Formula & Symmetry & System & Method & Remark & Result \\
\hline
rhombohedral InGaAsSb & R3m & - & PBE & - & lattice parameter along the a axis 4.380 angstrom; unit-cell parameter c 21.45 angstrom; ρ 5.330 g/cm³; nearest-neighbor distance averaged over all atoms 2.591 angstrom; minimum atomic pair distance r_min 2.500 angstrom \\
orthorhombic WCrO6 & Pmm2 & - & PBEsol & doubtful & lattice parameter along the a axis 3.651 angstrom; cell length b 7.195 angstrom; unit-cell parameter c 4.055 angstrom; ρ 5.173 g/cm³; nearest-neighbor distance averaged over all atoms 1.739 angstrom; mean Cr–neighbor distance (5 nearest neighbors) 1.763 angstrom \\
rhombohedral InGaS3 & R3c & - & PBEsol & - & lattice parameter along the a axis 6.356 angstrom; unit-cell parameter c 17.01 angstrom \\
zincblende GaSb & - & Sn_{Sb}, 1 in 16 & PBEsol & - & lattice parameter along the a axis 6.109 angstrom; average nearest-neighbor distance at the 4-coordinate dopant site 2.604 angstrom; relative change in volume per atom -0.212 % \\
trigonal MgCdZnTe3 & P3m1 & - & PBE & - & lattice parameter along the a axis 4.544 angstrom; unit-cell parameter c 11.20 angstrom; ρ 4.851 g/cm³; nearest-neighbor distance averaged over all atoms 2.759 angstrom; minimum atomic pair distance r_min 2.685 angstrom \\
Pb4SnSe4Te & R3m & Br substituting for Se (site 3 of 4), 8.33% Br & PBEsol & - & lattice parameter along the a axis 4.325 angstrom; unit-cell parameter c 54.46 angstrom; average nearest-neighbor distance at the 6-coordinate dopant site 3.219 angstrom; relative change in volume per atom 1.016 % \\
RuPtGeSi & P21 & - & PBE & - & lattice parameter along the a axis 4.865 angstrom; cell length b 4.831 angstrom; unit-cell parameter c 4.892 angstrom; ρ 11.46 g/cm³; nearest-neighbor distance averaged over all atoms 2.532 angstrom; β angle of the conventional unit cell 90.94 ° \\
hexagonal ZrWN2 & P-6 & - & PBEsol & - & lattice parameter along the a axis 5.212 angstrom; unit-cell parameter c 5.840 angstrom; ρ 10.99 g/cm³; nearest-neighbor distance averaged over all atoms 2.114 angstrom; mean Zr–neighbor distance (3 nearest neighbors) 2.150 angstrom \\